Simulation summary

Task: estimate the r2SCAN meta-GGA result for tetragonal Ti2Ag2CoCuAl2 (space group No. 115) (remark: doubtful).
Answer: second-order elastic constant C44 86.82 GPa, highest spin moment of any atom 1.593 Bohr magnetons, orbital magnetic moment of the most magnetic element 0.058 Bohr magnetons, ν_VRH 0.366, longitudinal sound velocity vl (polycrystalline) 5.281 km/s and transverse wave speed cT in a polycrystalline solid 2.427 km/s

Task: estimate the PET-OMat-S (machine-learned potential) result for tetragonal La2Ni2SnSiN2 (space group No. 99).
Answer: E_form -0.93 eV per atom

Q: What does OFR2 give for cubic La2SbSe (space group No. 227) ((001) biaxial strain, ε = +2.4%)?
A: The theoretical energy band gap is 0.00 eV.

Task: estimate the DFT-LDA result for tetragonal CuH4WNTe4 (space group No. 82) (remark: doubtful: it includes the strain energy of another functional's geometry).
Answer: E_form -0.16 eV per atom

Task: estimate the PBEsol+DMFT result for tetragonal MnPt7 (space group No. 139) (uniaxially strained by +1.5% along [110]).
Answer: largest long-lived d-shell local moment in the paramagnetic state 3.929 Bohr magnetons and largest equal-time local magnetic moment of any d shell 4.037 Bohr magnetons

Task: estimate the HSE06 hybrid DFT result for monoclinic Ta2Nb7 (space group No. 12) (at a pressure of 8 GPa).
Answer: near-Fermi-level density of states (DOS, window half-width ≈ 0.2 eV) 1.077 states/eV per atom

Task: estimate the PET-OMat-S+D3(BJ) (machine-learned potential) result for hexagonal LaHI2 (space group No. 194).
Answer: frequency of the lowest Γ-point optical mode (negative values denote imaginary frequencies) 19.07 1/cm

Q: What does rVV10 give for rhombohedral S7O6F30 (space group No. 148)?
A: The Hill-averaged shear modulus GH is 6.84 GPa, the VRH-averaged elastic modulus E is 17.27 GPa, the second-order elastic constant C11 is 20.05 GPa, the second-order elastic constant C12 is 4.33 GPa and the second-order elastic constant C13 is 5.77 GPa.

Task: estimate the GGA-PBEsol result for MgZn4S3Te2 (space group R3m) (remark: doubtful: the gap is so narrow that the bands may be inverted).
Answer: CBM effective mass 0.13 m_0

Task: estimate the HSE06 hybrid DFT result for monoclinic Tl4C2SeS5 (space group No. 5).
Answer: theoretical min. direct gap 2.567 eV

Task: estimate the PET-OMat-S (machine-learned potential) result for hexagonal MnCN2 (space group No. 194) (remark: not the ground state).
Answer: E_form -0.10 eV per atom

Task: estimate the HSE06 hybrid DFT result for monoclinic K2CaTiSe4 (space group No. 10).
Answer: theoretical energy band gap 0.97 eV

Q: What does DFT-LDA give for orthorhombic Sn2Si4C3Ge3 (space group No. 25) ((010) biaxial strain, ε = -2%)?
A: The theoretical energy band gap is 0.00 eV.

Q: What does GGA-PBEsol give for Ti3RuCoCu (space group I4/mmm) (-1.5% biaxial strain in the (001) plane)?
A: The volume is 13.5 Å³ per atom.

Task: estimate the PET-OMat-S (machine-learned potential) result for tetragonal Ni8N (space group No. 136).
Answer: volume 10.4 Å³ per atom

Q: What does GGA-PBEsol give for orthorhombic ordered Al0.6In0.4N (space group No. 71)?
A: The theoretical energy band gap is 1.97 eV.

Q: What does GGA-PBEsol give for tetragonal Mg5CuIn (space group No. 123)?
A: The bulk modulus is 48 GPa.

Q: What does HSE06 hybrid DFT give for NiPtO4 (space group P-3m1) (-1% uniaxial strain along [0001])?
A: The theoretical energy band gap is 1.26 eV.

Task: estimate the r2SCAN+D4 result for rhombohedral BSe (space group No. 166) (at a pressure of 4 GPa).
Answer: theoretical energy band gap 1.67 eV

Q: What does r2SCAN meta-GGA give for trigonal In2AlAs2Sb (space group No. 164) ((0001) biaxial strain, ε = -0.5%)?
A: The volume is 22.9 Å³ per atom.

Task: estimate the GGA-PBEsol result for rhombohedral HgZnSSe (space group No. 160) ((0001) biaxial strain, ε = +3%) (remark: without LO-TO splitting).
Answer: top zone-centre optical mode 260 1/cm

Q: What does BLYP give for CsCl-type MgLa?
A: The near-Fermi-level density of states (DOS, window half-width ≈ 0.2 eV) is 1.046 states/eV per atom, the average vF is 3.495 10⁵ m/s, the Hill-averaged shear modulus GH is 17.97 GPa, the VRH-averaged elastic modulus E is 44.95 GPa, the second-order elastic constant C12 is 24.16 GPa and the second-order elastic constant C44 is 28.92 GPa.

Task: estimate the MGGAC result for cubic ZrAuCuIn (space group No. 216) (at the lattice parameters of ZrRhCuIn).
Answer: near-Fermi-level density of states (DOS, window half-width ≈ 0.2 eV) 0.343 states/eV per atom and average vF 6.605 10⁵ m/s

Task: estimate the PBEsol+DMFT result for hexagonal TiCu7 (space group No. 187).
Answer: largest long-lived d-shell local moment in the paramagnetic state 0.494 Bohr magnetons, largest equal-time local magnetic moment of any d shell 1.721 Bohr magnetons and effective mass enhancement 1.282

Q: What does GGA-PBEsol give for tetragonal PtF4 (space group No. 109) (uniaxially strained by +0.75% along [110]) (remark: doubtful: the cell may not be fully relaxed)?
A: The elastic strain energy is -0.090 meV/atom and the uniaxial stress σ (positive in tension) is 0.124 GPa.

Task: estimate the r2SCAN meta-GGA result for monoclinic Li4Co7O16 (space group No. 4).
Answer: E_form -1.36 eV per atom

Task: estimate the BEEF-vdW result for monoclinic Al2TaC2 (space group No. 15).
Answer: volume 11.9 Å³ per atom

Q: What does HSE06+D3 give for trigonal InGa2TeSe2 (space group No. 156)?
A: The lattice parameter along the a axis is 3.955 Å, the unit-cell edge length c is 25.35 Å, the volumetric mass density is 5.221 g/cm^3, the avg. NN distance rNN is 2.568 Å, the shortest Se–X distance (X in the first shell) is 2.518 Å and the longest Se bond length in the first coordination shell is 2.621 Å.

Task: estimate the AM05 result for trigonal Ca2Ni3CuSnSi (space group No. 156).
Answer: near-Fermi-level density of states (DOS, window half-width ≈ 0.2 eV) 0.535 states/eV per atom

Task: estimate the GGA-PBEsol result for orthorhombic NbV2Ge (space group No. 40).
Answer: bulk modulus 192 GPa

Task: estimate the GGA-PBEsol result for rhombohedral CsCrSe2 (space group No. 166).
Answer: bulk modulus 48 GPa

Q: What does PET-OMat-S (machine-learned potential) give for tetragonal Fe3MnNi12 (space group No. 123)?
A: The second-order elastic constant C44 is 133.9 GPa, the ν_VRH is 0.262, the longitudinal sound velocity vl (polycrystalline) is 5.800 km/s, the transverse wave speed cT in a polycrystalline solid is 3.295 km/s and the Debye temperature (elastic) is 489.1 K.